Calculated properties

Crystal  Space group  Theory  Result
Na2 Sb2 Th1  P-3m1  r2SCAN  optical permittivity ε_opt 10.30
C2 N3 Zn1  P-1  r2SCAN  optical permittivity ε_opt 3.67
CdCN2  R-3m  HSE06  optical permittivity ε_opt 3.97; lowest zone-centre optical mode frequency 179 1/cm; max. Gamma-point phonon frequency (incl. LO/TO splitting) 2257 1/cm
Ba1 F3 H1 Mg1  Cmc2₁  r2SCAN  optical permittivity ε_opt 2.54
Hf1 Lu1 O4 Rb1  P2/m  r2SCAN  optical permittivity ε_opt 3.15
Cs2PdAs2  Cmcm  r2SCAN  optical permittivity ε_opt 7.00
Cs1 Li1 Se2 Zn1  I-4m2  r2SCAN  optical permittivity ε_opt 4.77
C1 N2 Zn1  P4₂/mmc  HSE06  optical permittivity ε_opt 3.33; lowest zone-centre optical mode frequency 43 1/cm; max. Gamma-point phonon frequency (incl. LO/TO splitting) 2314 1/cm